DFT results

optB88-vdW predicts that CuAgZnSiSe4 in I-4 (remark: doubtful: it includes the strain energy of another functional's geometry) has a formation energy of -0.3 eV per atom. rVV10 predicts that ZrPtSSe3 in #156 has a formation energy of -0.9 eV per atom. HSE06 predicts that the Pd-Au-Ag-Sn compound PdAuAgSn in #119 has a formation energy of -0.3 eV per atom. HSE06 predicts that the Hf-Zr-Au-Ag compound HfZrAuAg in #99 (remark: doubtful: it includes the strain energy of another functional's geometry) has a formation energy of -0.4 eV per atom. rVV10 predicts that Hf2VS3Se3 in #156 has a formation energy of -1.2 eV per atom. r2SCAN predicts that Rb2AuBr in R3m has a formation energy of -1.2 eV per atom. HSE06 predicts that the titanium niobium aluminum carbide TiNb2AlC3 in #160 (remark: doubtful: it includes the strain energy of another functional's geometry) has a formation energy of -0.4 eV per atom. r2SCAN predicts that HfTiS4 in C2/c (remark: doubtful: it includes the strain energy of another functional's geometry) has a formation energy of -1.7 eV per atom.